Computed values

Crystal & Space group & Case & Method & E$_{form}$ [eV] \\
\hline
rhombohedral Sc$_3$In$_2$N$_5$ & R$\bar{3}$m & neutral Sc monovacancy (V$_{Sc}$) (site 1 of 2), supercell size: 30 atoms, reference: pure elements & DFT (PBE) & 8.9 \\
orthorhombic Si$_2$SnGeO$_8$ & Cmm2 & neutral Si monovacancy (V$_{Si}$) (site 1 of 2), supercell size: 24 atoms, reference: pure elements & MACE-MPA-0 (machine-learned potential) & 12.6 \\